DFT results

NiCu3 in P4/mmm, (110) surface, 5.3 Å film
functional: LDA
average DOS within approximately ±0.2 eV of the Fermi level: 0.855 states/eV per atom

Hf2Pt3Pd, (110) film, about 7 Å thick
functional: HSE06
average DOS within approximately ±0.2 eV of the Fermi level: 0.288 states/eV per atom

Sc2Pd2Sn in P4/mbm, #127, (100) surface, d_slab = 15.0 Å
functional: r²SCAN
average DOS within approximately ±0.2 eV of the Fermi level: 0.479 states/eV per atom

NbV4Pt5 in P4/mmm, #123
functional: HISS
average DOS within approximately ±0.2 eV of the Fermi level: 0.429 states/eV per atom

In4SnTe5 in I4/mmm, #139
functional: r2SCAN+D3(BJ)+SOC
average DOS within approximately ±0.2 eV of the Fermi level: 0.483 states/eV per atom

Hf2Zn in I4/mmm, #139, (100) surface, d_slab = 8.0 Å
functional: r2SCAN+SOC
average DOS within approximately ±0.2 eV of the Fermi level: 0.904 states/eV per atom

RhNi in I4_1/amd, #141
functional: LDA
average DOS within approximately ±0.2 eV of the Fermi level: 1.595 states/eV per atom
Fermi-surface average of v_F: 2.598 10⁵ m/s

SrAg2GaSi in I4mm, (100) surface, 6.7 Å film
functional: vdW-DF2
average DOS within approximately ±0.2 eV of the Fermi level: 0.529 states/eV per atom

K2NbCl2Br4 in C2/m, (001) surface, 11.8 Å film
functional: TM
average DOS within approximately ±0.2 eV of the Fermi level: 1.142 states/eV per atom

Hf3Pd2NiGaAl2, (010) film, about 12 Å thick ({10-10} on the underlying hexagonal axes)
functional: vdW-DF-cx
average DOS within approximately ±0.2 eV of the Fermi level: 0.628 states/eV per atom

Ru2Al3 in I4/mmm, #139, (101) surface, d_slab = 12.0 Å
functional: LDA
average DOS within approximately ±0.2 eV of the Fermi level: 0.400 states/eV per atom

Nb2MoZn in P4/mmm, #123, (110) surface, d_slab = 11.5 Å
functional: HSE06
average DOS within approximately ±0.2 eV of the Fermi level: 0.582 states/eV per atom

LuZn2 in Imma, #74, (110) surface, d_slab = 5.5 Å
functional: PBEsol
average DOS within approximately ±0.2 eV of the Fermi level: 0.780 states/eV per atom

Pt4Zn3Ga in I4/mmm, #139, (100) surface, d_slab = 10.0 Å
functional: PBEsol
average DOS within approximately ±0.2 eV of the Fermi level: 0.409 states/eV per atom

CaIr2SiGe in I4mm, #107, (100) surface, d_slab = 8.2 Å
functional: v2-sregTM
average DOS within approximately ±0.2 eV of the Fermi level: 0.398 states/eV per atom

Ag2In in Cmcm, #63, (001) surface, d_slab = 7.2 Å
functional: r²SCAN
remark: doubtful
average DOS within approximately ±0.2 eV of the Fermi level: 0.469 states/eV per atom

YNiSn in P-62m
functional: r2SCAN+rVV10
average DOS within approximately ±0.2 eV of the Fermi level: 0.362 states/eV per atom

ScZrRuGa in P4mm, #99, (110) surface, d_slab = 11.5 Å
functional: OFR2
average DOS within approximately ±0.2 eV of the Fermi level: 0.651 states/eV per atom

MgLaCuZn in F-43m, #216, (110) surface, d_slab = 9.7 Å
functional: MS-PBEl
average DOS within approximately ±0.2 eV of the Fermi level: 0.589 states/eV per atom

Cu2Ni3Ge2 in R-3m
functional: r2SCAN+rVV10
average DOS within approximately ±0.2 eV of the Fermi level: 0.427 states/eV per atom

Y2ScCu3 in P4/mmm, (101) surface, 9.6 Å film
functional: SOGGA
average DOS within approximately ±0.2 eV of the Fermi level: 0.806 states/eV per atom

La3Pt3Ge in P-1, #2, (010) surface, d_slab = 10.9 Å
functional: PBEsol
average DOS within approximately ±0.2 eV of the Fermi level: 0.797 states/eV per atom

SrAuAs in P-6m2, #187
functional: PBEsol
average DOS within approximately ±0.2 eV of the Fermi level: 0.254 states/eV per atom
Fermi-surface average of v_F: 3.869 10⁵ m/s

Y5NiAu4 in P4/mmm, #123
functional: HSE06
average DOS within approximately ±0.2 eV of the Fermi level: 0.512 states/eV per atom

ScNiAlN in P4/nmm, #129, (101) surface, d_slab = 9.4 Å
functional: r²SCAN
average DOS within approximately ±0.2 eV of the Fermi level: 0.456 states/eV per atom

Hf3Zn2 in P4/mmm, #123, (101) surface, d_slab = 9.5 Å
functional: PBEsol
average DOS within approximately ±0.2 eV of the Fermi level: 0.881 states/eV per atom

ScCuIn in P-62m, (10-10) surface, 6.3 Å film
functional: r2SCAN+SOC
average DOS within approximately ±0.2 eV of the Fermi level: 0.827 states/eV per atom

Ba4PoI4 in C2/m, #12
functional: r²SCAN
average DOS within approximately ±0.2 eV of the Fermi level: 0.441 states/eV per atom

Ca3Co4Ga2 in C2/m, #12, (110) surface, d_slab = 7.6 Å
functional: r²SCAN
average DOS within approximately ±0.2 eV of the Fermi level: 0.539 states/eV per atom
spin polarisation near the Fermi level: -20.71 %
largest local magnetic moment (spin contribution): 1.870 μB

PtCu4 in I4/m, #87, (001) surface, d_slab = 7.4 Å
functional: r2SCAN+SOC
average DOS within approximately ±0.2 eV of the Fermi level: 0.342 states/eV per atom

Y2InN in Cmcm, (001) surface, 7.2 Å film
functional: HSE06
average DOS within approximately ±0.2 eV of the Fermi level: 0.534 states/eV per atom

Y5RhAu4 in P4/mmm, #123, (110) surface, d_slab = 9.9 Å
functional: PBEsol
remark: doubtful
average DOS within approximately ±0.2 eV of the Fermi level: 0.742 states/eV per atom